Calculations on SrNi₂(PO₄)₂ (P1̄) with r2SCAN+U shifted to the HSE06 gap yield a refractive index at 589 nm in a direction 14° from the b axis of 1.73, a refractive index (589 nm, 10° from c) of 1.74 and a refractive index at 589 nm nearly parallel to a* of 1.77.
With DFT (r2SCAN), we obtain for Ti₆AuGa₅ (Immm) a C11 of 188 GPa, a C12 of 98.1 GPa, a C13 of 92.6 GPa, a C22 of 194 GPa, a C23 of 90.6 GPa and a C33 of 188 GPa.
Calculations on Zr₂Cu₂Sn (Cmmm) with DFT (r2SCAN) yield a shortest Cu–Cu distance of 2.48 Å, a nearest-neighbour Cu–Sn distance of 2.65 Å and a nearest-neighbour Zr–Cu distance of 2.76 Å.
With DFT (r2SCAN), we obtain for Yb₂GaPO₆ (I4/m) an electron occupation of the 4p subshell per gallium atom of 0.7, a centre of gravity of the occupied Ga 4p states with respect to the Fermi energy of -8.90 eV, an electron occupation of the 3p subshell per phosphorus atom of 1.0, a centre of gravity of the occupied P 3p states with respect to the Fermi energy of -10.30 eV, an electron occupation of the 2p subshell per oxygen atom of 4.7 and a centre of gravity of the occupied O 2p states with respect to the Fermi energy of -6.81 eV.
Calculations on Ba₂NpSnS₆ (P2₁/c) with r2SCAN+rVV10 yield a hole mass 11° off the ab-plane normal of 2.1 m₀, a b-axis hole mass mh,b of 3.5 m₀ and an effective hole mass along a direction 11° from the a axis of 3.5 m₀.
Calculations on Fe₂WO₆ (Pnnm) with r2SCAN+U yield a Pugh's ratio B/G of 2.01, a vl of 6.01 km/s, a transverse sound velocity of 3.29 km/s, an average acoustic velocity of 3.66 km/s, a Debye temperature of 486 K and a minimum lattice thermal conductivity of 1.4 W m⁻¹ K⁻¹.
With DFT (r2SCAN), we obtain for BaPt₂ (P6/mmm) a volume of 25.9 Å^3/atom.
Calculations on CaHg2TeO6 (R-3) with hybrid DFT (HSE06) yield a theoretical minimum direct energy gap of 2.30 eV, a theoretical band gap including spin-orbit coupling of 2.22 eV and a theoretical direct band gap with SOC of 2.22 eV.
Calculations on Ca₄Cu₃Ge (Pmm2) with DFT (r2SCAN) yield an interband imaginary permittivity ε″ at 3 eV of 7.4 and an interband imaginary permittivity ε″ at 5 eV of 4.1.
With DFT (r2SCAN), we obtain for Y₂MgGa₉ (P4/mmm) an electron occupation of the 4d subshell per yttrium atom of 2.4, a centre of gravity of the occupied Y 4d states with respect to the Fermi energy of -2.77 eV, an electron occupation of the 4s subshell per gallium atom of 1.2, a centre of gravity of the occupied Ga 4s states with respect to the Fermi energy of -6.02 eV, an electron occupation of the 4p subshell per gallium atom of 2.0 and a centre of gravity of the occupied Ga 4p states with respect to the Fermi energy of -3.54 eV.
Calculations on Nb₃SeI₃Br₃Cl (P3m1) with r2SCAN+rVV10 yield a hole effective mass mh* in the (001) plane of 7.6 m₀ and a m*h,∥c of 8.1 m₀.
With hybrid DFT (HSE06), we obtain for TbY₃S₆ (P2₁/m) (remark: 4f levels left out) a theoretical energy band gap of 1.95 eV.
Calculations on BaLa(BO3)2 (R-3) with DFT (r2SCAN) yield a nearest-neighbour B–O distance of 1.37 Å, a nearest-neighbour La–O distance of 2.42 Å and a nearest-neighbour Ba–O distance of 2.72 Å.
With r2SCAN+rVV10, we obtain for NiMnSnTe3 (Cmcm) a net magnetization of 0.63 μ_B/atom.
With DFT (r2SCAN), we obtain for MgIrAsO6 (P-31c) a largest sphere-integrated spin magnetic moment of 0.75 μB.
With DFT (r2SCAN), we obtain for Pd6Pt2Ge (P-1) a real part of the relative permittivity at 633 nm of -13 and an optical dielectric constant (imaginary part, 633 nm) of 21.
Calculations on La₂Pd₃Ga₄Sn (P4̄m2) with DFT (r2SCAN) yield an electron occupation of the 4s subshell per gallium atom of 1.1, a centre of gravity of the occupied Ga 4s states with respect to the Fermi energy of -6.46 eV, an electron occupation of the 4p subshell per gallium atom of 2.1, a centre of gravity of the occupied Ga 4p states with respect to the Fermi energy of -2.70 eV, an electron occupation of the 5s subshell per tin atom of 1.2 and a centre of gravity of the occupied Sn 5s states with respect to the Fermi energy of -8.01 eV.
Calculations on Ba2GaGeAs (P21/m) with r2SCAN+rVV10 yield a density of states at the Fermi level of 0.025 per eV per atom.
Calculations on LaPd₆P₄ (P6̄m2) with DFT (r2SCAN) yield an electric field gradient (EFG) Vzz at lanthanum nuclei of -6.58 ×10²¹ V/m², an electric field gradient asymmetry η at the lanthanum nucleus of 0.00, an abs(CQ) for La of 32.8 MHz and a highest-frequency La NQR line of 7.02 MHz.
Calculations on Ti₃Ir₂Ge₃ (P6̄2m) with DFT (r2SCAN) yield a net magnetization of 0.037 T and a spin polarisation at the Fermi level of -1 %.
With DFT (r2SCAN), we obtain for Y4Au2In5 (P2/m) a hyperbolic bandwidth of 0.00 eV and a mean ε2 over 800–2500 nm (interband only, no Drude term) of 36.
Calculations on SmPt₄In (F4̄3m) with DFT (r2SCAN) yield a Drude plasma frequency of 3.58 eV, a Fermi velocity vF (rms) of 4.02 ×10⁵ m/s and a figure of merit ρ0λ of 16.2 ×10⁻¹⁶ Ω m².
Calculations on CaBi₄Si₃O₁₃ (P6₃) with r2SCAN + spin-orbit coupling yield a r2SCAN+SOC band gap of 3.27 eV.
With r2SCAN+rVV10, we obtain for CsCuSbSe₃ (P2₁/m) an electron occupation of the 5p subshell per antimony atom of 2.4, an electron occupation of the 4p subshell per selenium atom of 4.7 and a centre of gravity of the occupied Se 4p states with respect to the Fermi energy of -2.69 eV.